DFT results

When scandium niobate (Cmc2<sub>1</sub>) is calculated with DFT (r2SCAN) (remark: doubtful), the electron effective mass is 1.52 m₀. We ran PET-OMat-S (machine-learned potential) on BaNi<sub>2</sub>Ge<sub>2</sub> (I4/mmm) and found that its V/N is 20.6 Å3/atom.